Simulation summary

With DFT-r2SCAN, we obtain for CrCo₂Rh (space group I-4m2) an electronic DOS at the Fermi energy of 0.72 per eV per atom.
Calculations on V₄W₄Mo₃ (space group I4/mmm) with DFT-r2SCAN yield an electronic DOS at the Fermi energy of 0.54 per eV per atom.
Calculations on Nd₂Bi (space group I4/mmm) with r2SCAN+rVV10 yield an electronic DOS at the Fermi energy of 0.81 per eV per atom.
With DFT-r2SCAN, we obtain for PuNi₄ (space group C2/m) an electronic DOS at the Fermi energy of 0.97 per eV per atom.
With DFT-r2SCAN, we obtain for Ti5MoRh4 (space group P4/mmm) an electronic DOS at the Fermi energy of 0.83 per eV per atom.
With DFT-r2SCAN, we obtain for Zr₅Co₂Pt (space group I4/mcm) an electronic DOS at the Fermi energy of 1.06 per eV per atom.
With r2SCAN+rVV10, we obtain for Y₂Ru (space group I4/mmm) an electronic DOS at the Fermi energy of 0.39 per eV per atom.
Calculations on FeZn₄ (space group I4/m) with DFT-r2SCAN yield an electronic DOS at the Fermi energy of 0.38 per eV per atom.